Simulation summary

compound & case & theory & remark & result \\
\hline
Ag at a Σ = 13 (431)[1̄11] symmetric tilt GB in face-centred cubic Cu & most stable site, one solute atom per 0.98 nm² & r2SCAN & - & shortest Ag–Cu interatomic distance involving the solute 2.59 Å; net atomic charge of the Ag solute (Bader) -0.07 e; Voronoi volume V_V of solute Ag 14.7 Å^3 \\
Ag at the coincidence interface of Cu(111) with cubic (3C) SiC(111) terminated by Si & most stable site, one solute atom per 0.72 nm², matched at 13:9 surface cells, rotated by 13.9°, SiC strained by -1.4% and -1.4% & r2SCAN & an idealized interface, with no sites tried inside the SiC & shortest Ag–Cu interatomic distance involving the solute 2.57 Å; net atomic charge of the Ag solute (Bader) -0.16 e; Hirshfeld magnetic moment on the Ag solute atom 0.00 μ_B; Voronoi volume V_V of solute Ag 12.6 Å^3 \\